Calculated properties

Within a search for hops corrected in HSE06 (with a learned potential, which alone relaxed some or all structures), Sr₂GaTaO₆ (space group I4/m) is found to have a hydrogen interstitial migration energy along the most favorable pathway (HSE06) of 0.439 eV.
geikielite (MgTiO₃) (space group R-3) was studied in HSE06 (on a learned potential's structures, which DFT didn't relax again where its forces were small, with any size correction from that potential's own relaxations, and in HSE06's lattice), where its hydrogen interstitial migration energy along the most favorable pathway (HSE06) equals 0.655 eV.
Within a search for hops corrected in HSE06 (with a learned potential, which alone relaxed some or all structures), orthorhombic CaZrO₃ is found to have a hydrogen interstitial migration energy along the most favorable pathway (HSE06) of 0.542 eV.
Within a search for hops corrected in HSE06 (with a learned potential, which alone relaxed some or all structures), Ba₃MnNb₂O₉ (space group P-3m1) is found to have a hydrogen interstitial migration energy along the most favorable pathway (HSE06) of 0.567 eV.
Within HSE06 (on a learned potential's structures, which DFT didn't relax again where its forces were small, with any size correction from that potential's own relaxations, and in HSE06's lattice), calcite-type GaBO₃ is found to have a hydrogen interstitial migration energy along the most favorable pathway (HSE06) of 0.74 eV.
ilmenite-type ZnSnO3 (space group R-3) was studied in HSE06 (on a learned potential's structures, which DFT didn't relax again where its forces were small, with any size correction from that potential's own relaxations, and in HSE06's lattice), where its hydrogen interstitial migration energy along the most favorable pathway (HSE06) equals 0.646 eV.
Within a search for hops corrected in HSE06 (with a learned potential, which alone relaxed some or all structures), Y₅Nb₂O₁₂ (space group C2/m) is found to have a hydrogen interstitial migration energy along the most favorable pathway (HSE06) of 0.899 eV.
Within HSE06 (on a learned potential's structures, which DFT didn't relax again where its forces were small, with any size correction from that potential's own relaxations, and in HSE06's lattice), calcite-type ScBO₃ (space group R-3c) is found to have a hydrogen interstitial migration energy along the most favorable pathway (HSE06) of 0.814 eV.